Computed values

At the r²SCAN+rVV10 with HSE06 band edges level, a KYS2(0001)/KAgO(110) junction shows a valence-band offset (film minus the substrate) of 0.0829 eV and a conduction-band offset (film minus the substrate) of 0.375 eV.
At the r2SCAN level, a Cu3Au electrode on a-HfO2 (remark: a learned potential made the glass) shows a work function of the metal surface exposed by separating the interface of 4.45 eV and an unrelaxed interfacial separation energy per unit area of 1.02 J/m2.
According to r²SCAN+rVV10 with HSE06 band edges, a CsGeI3(11-20)/CuInS2(101) junction has a valence-band offset (film minus the substrate) of 0.0483 eV and a conduction-band offset (film minus the substrate) of -0.0719 eV.
At the r²SCAN+rVV10 with HSE06 band edges level, YOBr on MoO3 (remark: this method failed a lab check: barrier for holes) shows a valence-band offset (bottom layer minus the top layer) of -1.65 eV.
According to r²SCAN+rVV10, an YCu5(11-21)/CdTe(110) junction has a minimum distance across the interface d_min of 2.52 Å and an interface dipole (ID) of -0.301 eV.
According to r²SCAN+rVV10 with HSE06 band edges, a TiPtGe(110)/cubic GeTe(110) junction has a valence-band offset (film minus the substrate) of -0.561 eV and a conduction-band offset (film minus the substrate) of 0.662 eV.
At the r²SCAN+rVV10 level, a cubic PbTiO3(110)/GaAs(110) junction shows a separation work of 1.36 J/m2, a minimum distance across the interface d_min of 1.92 Å and an interface dipole (ID) of -1.48 eV.
According to r²SCAN+rVV10, a LaLuO3(001)/PbS(110) junction has a separation work of 1.16 J/m2, a minimum distance across the interface d_min of 2.29 Å and an interface dipole (ID) of -0.564 eV.
At the r²SCAN+rVV10 level, a Pd3S(001)/Ir(110) junction shows a separation work of 3.91 J/m2, a minimum distance across the interface d_min of 2.67 Å and a work function of the film minus that of the substrate of -0.580 eV.
According to r²SCAN+rVV10, a VB2(10-11)/hexagonal ZnS(10-10) [4H polytype] junction (remark: this method failed a lab check: work of separation) has a separation work of 0.818 J/m2.
According to r²SCAN+rVV10, a Ca4As2O(001)/Si(110) junction, fit 3 has a separation work of 0.952 J/m2, a minimum distance across the interface d_min of 2.57 Å and an interface dipole (ID) of -2.78 eV.
According to r²SCAN+rVV10 with HSE06 band edges, a MgIn2S4(100)/CaMoO4(001) junction has a valence-band offset (film minus the substrate) of 1.45 eV and a conduction-band offset (film minus the substrate) of -0.640 eV.
At the r²SCAN+rVV10 level, a Ta2C(0001)/BaO2(001) junction, fit 2 shows a minimum distance across the interface d_min of 2.08 Å and an interface dipole (ID) of 0.242 eV.
At the r²SCAN+rVV10 level, a NaCl(100)/Ge(100) junction shows a separation work of 0.374 J/m2, a minimum distance across the interface d_min of 2.91 Å and an interface dipole (ID) of -1.59 eV.
According to r²SCAN+rVV10, a VNi3(001)/TiN(100) junction has a separation work of 2.77 J/m2, a minimum distance across the interface d_min of 2.00 Å and a work function of the film minus that of the substrate of 1.74 eV.
According to HSE06+SOC, a Ge0.21875Si0.78125/Ge0.5Si0.5 heterostructure, strained to Si0.84375Ge0.15625 (001) has a conduction-band offset (second layer minus the first layer) of 0.116 eV, a valence-band offset (first layer minus the second layer) of -0.289 eV, a calculated bandgap of the first layer of 1.03 eV and a calculated bandgap of the second layer of 0.858 eV.
At the r²SCAN+rVV10 level, the Re(0001)/Ta-terminated TaN(0001) (ε-TaN type) interface shows an ideal work of separation (W_sep) of 6.04 J/m2, a W_ad (capped at 2γ_metal) of 6.04 J/m2, a contact angle of 27.9 degrees and an interfacial distance of 2.11 Å.
According to r²SCAN+rVV10, Ir(001) on Sr-ended SrHfO3(101) (orthorhombic perovskite structure) (remark: this method failed a lab check: a work of adhesion's change between two substrates) has an ideal work of separation (W_sep) of 1.47 J/m2, a W_ad (capped at 2γ_metal) of 1.47 J/m2 and a contact angle of 126 degrees.
At the r²SCAN+rVV10 level, a rhombohedral CuAlO2(11-20)/MoSe2(0001) junction, fit 2 shows a separation work of 0.475 J/m2, a minimum distance across the interface d_min of 2.81 Å and an interface dipole (ID) of 0.119 eV.
At the r²SCAN+rVV10 level, a Bi2Se3(0001)/KDyS2(0001) junction shows a separation work of 0.290 J/m2, a minimum distance across the interface d_min of 3.45 Å and an interface dipole (ID) of 2.23 eV.
According to r²SCAN+rVV10 with HSE06 band edges, a MgGeN2(010)/cubic ZnS(100) junction has a valence-band offset (film minus the substrate) of -0.389 eV and a conduction-band offset (film minus the substrate) of 0.373 eV.
According to r2SCAN, a SbZr electrode on a-HfO2 (remark: a learned potential made the glass) has a work function of the metal surface exposed by separating the interface of 3.67 eV and an unrelaxed interfacial separation energy per unit area of 1.55 J/m2.
At the r²SCAN+rVV10 level, a Ta4AlC3(0001)/SnS2(0001) junction shows a minimum distance across the interface d_min of 2.29 Å and an interface dipole (ID) of -0.674 eV.
At the r²SCAN+rVV10 with HSE06 band edges level, a ThO2(111)/MgAl2C2(0001) junction shows a valence-band offset (film minus the substrate) of -3.86 eV and a conduction-band offset (film minus the substrate) of -0.351 eV.